First-principles data

Compound & Space group & System & Functional & Density of states within about 0.2 eV of the Fermi level [states/eV per atom] & Mean Fermi velocity [10⁵ m/s] \\
\hline
MoNi & Pmma & +6.75% shear strain between [001] and [100] & DFT-LDA & 0.915 & 3.190 \\